Calculated properties

| compound | case | functional | remark | isotropic HFCC of titanium-47 [MHz] |
|---|---|---|---|---|
| rutile (titanium dioxide) | complex formed by F on the O site and F on the O site (F(O)–F(O)), charge 0, spin 1, about C2 symmetry, nucleus: Ti with 6 O at 1.91 to 2.00 Å, 3.56 Å from the atom with the most spin, mean of 2 alike | PBEsol on HSE06 geometries | hardly checked against measurements for such a metal; much of the isotropic part may be the PAW potential's error; the orbital term is left out, and may be large | -0.56 |